Calculated properties

formula  case  functional  remark  e²qQ/h (⁹¹Zr) [MHz]  quadrupolar asymmetry parameter η_Q
m-zirconia  pair made of a Ta-on-Zr substitution and a La-on-Zr substitution, charge +1, spin 1/2, about C1 symmetry, nucleus: Zr with 7 O at 2.01 to 2.71 Å, 2.71 Å from the atom with the most spin  HSE  not checked against measurements; a lower, rearranged state exists; the sign means little, as η is near 1  -26.1  0.91